Simulation summary

According to DFT (r2SCAN), MoTaSi$_2$N$_5$ in P$\bar{6}$m2, #187 has a formation energy of -1.09 eV/atom.
At the r2SCANh level, Ca15Sc(BO3)(SeO3)15 in P1 shows a calculated band gap E$_g$ of 5.04 eV.